First-principles data

HSE06 ΔSCF run on SiO2/Si(001) under 1.5% biaxial compressive strain, added O atom (bonded to 2 Si at 1.62 Å with an angle of 155°; 8.1 Å into the Si from the interface) at interstitial O (charge 0; 8.1 Å into the Si from the interface) in a stack (remark: atoms' shifts narrowly missed their lab check; one small model of the interface; includes this model's interface dipole) finished: core-level O 1s binding-energy shift (relative to the mean line inside the amorphous SiO2 without the defect) = -1.96 eV
r²SCAN ΔSCF run on amorphous indium gallium oxide with an atomic In:Ga ratio of 2:1, O atom (of a hydroxyl; neighbours In at 2.15 Å (which has 5 O), In at 2.20 Å (6 O), In at 2.25 Å (6 O); H at 0.986 Å; 0.99 Å from the defect) at interstitial H (charge +1; as a hydroxyl; nearest metals In at 2.5 Å, In at 2.7 Å, Ga at 2.7 Å, In at 2.7 Å and In at 2.9 Å) (remark: a learned potential made the glass; without the cell's charged background, about 0.2 eV higher per unit of positive charge) finished: core-level O 1s binding-energy shift (relative to its element's mean in the defect-free film) = 1.87 eV
r²SCAN ΔSCF on r²SCAN+rVV10 geometries run on OH-terminated α-cristobalite SiO2(101) bearing 4.9 single Si–OH groups per square nanometer, O atom (in C3H8O3V; bonded to H and V; donating an H bond to O) of the adsorbed product of the step O-VO(OiPr)2* + H2O → O-VO(OH)(OiPr)* + iPrOH (earlier: VO(OiPr)3 binds at O-H and loses OiPr as iPrOH), coverage 0.61 per nm² (remark: not checked against measurements; the product may have lower forms) finished: core-level O 1s binding-energy shift (relative to O bonded to V in gaseous VO(OiPr)3) = 1.08 eV, initial-state part of the O 1s shift (relative to O bonded to V in gaseous VO(OiPr)3) = 0.91 eV, final-state (screening) part of the O 1s shift (relative to O bonded to V in gaseous VO(OiPr)3) = 0.17 eV
PBEsol ΔSCF on r²SCAN geometries run on A-La2O3, Si_La–Si_La complex, charge 0, atom: O with 1 Si at 1.64 Å and 3 La at 2.51 to 3.27 Å, 1.6 Å from the defect (remark: such values missed their lab check) finished: core-level O 1s binding-energy shift (relative to the same site in the perfect crystal) = 0.69 eV, core-level O 1s binding-energy shift (relative to the mean over O's sites in the perfect crystal) = 0.82 eV
r²SCAN ΔSCF on r²SCAN+rVV10 geometries run on hydroxylated anatase TiO2(001) at a terminal OH coverage of 4.7 nm⁻², O atom (in C4H8O; bonded to C, and to Ti of the surface; accepting an H bond from O) of reacted butanal (turned into C4H9O2 (with OH from the slab, on Ti)), coverage 0.78 per nm² (remark: not checked against measurements; the real surface's full reconstruction is left out; other products may be lower) finished: core-level O 1s binding-energy shift (relative to O bonded to C in gaseous butanal) = -1.37 eV, initial-state part of the O 1s shift (relative to O bonded to C in gaseous butanal) = 1.14 eV, final-state (screening) part of the O 1s shift (relative to O bonded to C in gaseous butanal) = -2.51 eV
PBEsol ΔSCF on HSE06 geometries run on HfO2/Si(001), O atom (bonded to 4 Hf at 2.05 to 2.30 Å; 2.5 Å from the defect's centre; 3.4 Å into the amorphous HfO2 from the interface) at an O vacancy (charge +2; 2.7 Å into the amorphous HfO2 from the interface) in a stack (remark: atoms' shifts narrowly missed their lab check; one small model of the interface; includes a wider rearrangement of the stack; atoms move off their sites) finished: core-level O 1s binding-energy shift (relative to the mean line inside the amorphous HfO2 without the defect) = 0.39 eV, initial-state part of the O 1s shift (relative to the mean line inside the amorphous HfO2 without the defect) = 0.45 eV, final-state (screening) part of the O 1s shift (relative to the mean line inside the amorphous HfO2 without the defect) = -0.06 eV
HSE06 ΔSCF on r²SCAN geometries run on amorphous phase of In-Ga-Zn-O with 2:3:1 cation stoichiometry, O atom (of a hydroxyl; neighbours In at 2.20 Å (which has 6 O), In at 2.22 Å (6 O); H at 0.974 Å; 0.97 Å from the defect) at interstitial H (charge +1; as a hydroxyl; nearest metals Ga at 2.6 Å, In at 2.7 Å, In at 2.7 Å, Zn at 3.2 Å and Ga at 3.2 Å) (remark: a learned potential made the glass; includes a lasting rearrangement of the glass; without the cell's charged background, about 0.2 eV higher per unit of positive charge) finished: core-level O 1s binding-energy shift (relative to its element's mean in the defect-free film) = 0.94 eV
r²SCAN ΔSCF run on amorphous phase of In-Ga-Zn-O with 1:3:2 cation stoichiometry, O atom (of a hydroxyl; neighbours Ga at 1.96 Å (which has 3 O), Zn at 2.01 Å (5 O), Zn at 2.20 Å (4 O); H at 1.000 Å; 1.0 Å from the defect) at an O vacancy holding two H (charge +2; as one H on metal and a hydroxyl; the missing O was bonded to 2 Ga and 2 Zn; nearest metals Zn at 1.5 Å, Ga at 1.9 Å, Zn at 2.2 Å, Ga at 2.3 Å and Ga at 3.3 Å) (remark: a learned potential made the glass; without the cell's charged background, about 0.2 eV higher per unit of positive charge) finished: core-level O 1s binding-energy shift (relative to its element's mean in the defect-free film) = 1.64 eV
HSE06 ΔSCF run on amorphous HfO2 film on amorphous In3GaZn2O8, O atom (bonded to 3 Hf at 2.04 to 2.31 Å; 5.0 Å from the defect's centre; 4.2 Å into the amorphous HfO2 from the interface) at an O vacancy (charge 0; 0.4 Å into the amorphous HfO2 from the interface) in a stack (remark: atoms' shifts narrowly missed their lab check; one small model of the interface) finished: core-level O 1s binding-energy shift (relative to the mean line inside the amorphous HfO2 without the defect) = -0.16 eV
r²SCAN ΔSCF on r²SCAN+rVV10 geometries run on pristine (10-10)-oriented slab of wurtzite-phase ZnO, O atom (in C5H7O2; bonded to C, and to Zn of the surface; one of 2 alike) of reacted acetylacetone (enol) (split into C5H7O2 (on Zn) and H (on O)), coverage 0.75 per nm² (remark: not checked against measurements; other products may be lower) finished: core-level O 1s binding-energy shift (relative to O bonded to C in gaseous Hacac) = -0.32 eV, initial-state part of the O 1s shift (relative to O bonded to C in gaseous Hacac) = 1.25 eV, final-state (screening) part of the O 1s shift (relative to O bonded to C in gaseous Hacac) = -1.57 eV
LAK ΔSCF on r²SCAN geometries run on amorphous indium gallium oxide with an atomic In:Ga ratio of 1:5, O atom (neighbours Ga at 1.93 Å (which has 5 O), Ga at 1.95 Å (5 O), In at 2.08 Å (5 O), Ga at 2.29 Å (5 O); 2.43 Å from the defect) at interstitial H (charge -1; as H on metal; nearest metals Ga at 1.5 Å, In at 2.2 Å, Ga at 2.7 Å, Ga at 3.1 Å and Ga at 3.2 Å) (remark: not checked against measurements; a learned potential made the glass; usually not the lowest form at this charge; without the cell's charged background, about 0.2 eV higher per unit of positive charge) finished: core-level O 1s binding-energy shift (relative to its element's mean in the defect-free film) = -0.63 eV
r²SCAN ΔSCF run on amorphous phase of In-Ga-Zn-O with 5:1:3 cation stoichiometry, O atom (of those within 4 Å) whose 1s level changes most at an O vacancy holding two H (charge 0) (remark: not checked against measurements; a learned potential made the glass; some sites include a lasting rearrangement of the glass) finished: core-level O 1s binding-energy shift (relative to its element's mean in the defect-free film, mean over 6 sites) = -0.16 eV, core-level O 1s binding-energy shift (relative to its element's mean in the defect-free film, lowest of 6 sites) = -0.93 eV, core-level O 1s binding-energy shift (relative to its element's mean in the defect-free film, highest of 6 sites) = 0.38 eV, scatter (1σ) of the core-level O 1s binding-energy shift (over 6 sites) = 0.55 eV